Computed values

DFT (r2SCAN) predicts that GaZn2SrSi (No. 44) has a volume-normalized absorption cross section of a small nanosphere in water (400–700 nm) of 9.7 μm²/μm³ and a volume-normalized absorption cross section of a small nanosphere in water (700–1350 nm) of 7.2 μm²/μm³.